Simulation summary

CuLaSrSeS2 (#63) by r2SCAN+rVV10 => electron effective mass 0.79 m_e
Th6PSe3S2 (C2/m) by r2SCAN+rVV10 => 6d-projected local density of states at the Fermi level per eV per thorium atom 0.64, 5f-projected local density of states at the Fermi level per eV per thorium atom 0.42, 3p-projected local density of states at the Fermi level per eV per phosphorus atom 0.057, 4p-projected local density of states at the Fermi level per eV per selenium atom 0.037, 3p-projected local density of states at the Fermi level per eV per sulfur atom 0.040
La3SbI3 (I4132) by r2SCAN+rVV10 => Sb 5p orbital occupancy per atom 3.5, band center ε_5p − EF of occupied Sb states -2.86 eV, I 5p orbital occupancy per atom 5.2, band center ε_5p − EF of occupied I states -5.02 eV
LaYInGa (F-43m) by r²SCAN => minimum lanthanum–indium bond distance d_min 3.27 Å, minimum yttrium–gallium bond distance d_min 3.27 Å, minimum yttrium–indium bond distance d_min 3.27 Å
Y8C3NS4 (#166) by r²SCAN => main component Vzz of the EFG tensor at C 0.32 ×10²¹ V/m², asymmetry parameter η of the C EFG tensor 0.52, main component Vzz of the EFG tensor at N 0.34 ×10²¹ V/m², asymmetry parameter η of the N EFG tensor 0.00, magnitude of the N quadrupole coupling constant 0.169 MHz, highest N NQR frequency 0.126 MHz
PdCdCuO4 (#74) by r2SCAN shifted to the HSE06 gap => theoretical offset of the absorption onset above the band gap 0.64 eV, threshold energy for direct absorption of 10 per micrometer 2.93 eV, α_dir(589 nm) 0.00 per μm, ideal solar cell efficiency for a 0.5 μm thick absorber with direct absorption only 9.2 %
SrPd2Sn (Pnma) by r²SCAN => imaginary part of the interband dielectric function at 3 eV 8.3, imaginary part of the interband dielectric function at 5 eV 4.5
KBa2Ga2F11 (I4/mmm) by r²SCAN => mean Bader effective charge QB of K 0.94 e, mean Bader effective charge QB of Ba 1.74 e, mean Bader effective charge QB of Ga 2.18 e, mean Bader effective charge QB of F -0.80 e
PdMnAs6 (#12) by r²SCAN => average Bader volume of Mn 11.6 Å^3, average Bader volume of Pd 17.8 Å^3, average Bader volume of As 21.4 Å^3
PrZnSbO (P4/nmm) by r²SCAN => single-crystal elastic constant C11 156 GPa, single-crystal elastic constant C12 32.1 GPa, single-crystal elastic constant C13 40.6 GPa, single-crystal elastic constant C33 90.9 GPa, single-crystal elastic constant C44 14.8 GPa, single-crystal elastic constant C66 32.2 GPa
CdInCl3 (Pnma) by r2SCAN+rVV10 => enthalpy of formation -1.27 eV per atom
trigonal thulium(III) hydride by GW (G0W0 from HSE06) (remark: 4f levels left out) => theoretical lowest direct bandgap 0.98 eV, quasiparticle weight at the valence band maximum 0.81, quasiparticle renormalization factor Z at the CBM 0.83
FeGe2 (iron digermanide) (#225) by r²SCAN => Fe 3d orbital occupancy per atom 6.8, band center ε_3d − EF of occupied Fe states -2.91 eV, Ge 4s orbital occupancy per atom 1.5, band center ε_4s − EF of occupied Ge states -9.02 eV, Ge 4p orbital occupancy per atom 2.7, band center ε_4p − EF of occupied Ge states -4.12 eV
V(CO3)2 (vanadium(IV) carbonate) (#15) by r2SCAN+U => minimum carbon–oxygen bond distance d_min 1.25 Å, minimum vanadium–oxygen bond distance d_min 1.84 Å
Fe2Nd2O3Se2 (#139) by r²SCAN => mean Bader effective charge QB of Nd 2.12 e, mean Bader effective charge QB of Fe 1.14 e, mean Bader effective charge QB of O -1.37 e, mean Bader effective charge QB of Se -1.21 e
Ir6HfY5 (#65) by r²SCAN => unscreened plasma energy of the conduction electrons 4.66 eV, smallest principal value of unscreened ħω_p 3.55 eV, lowest plasmon excitation energy 11.47 eV, −ε1/ε2 at 633 nm 0.66, fraction of incident sunlight absorbed by an opaque specimen 38 %, T_vis of a 10 nm film 44 %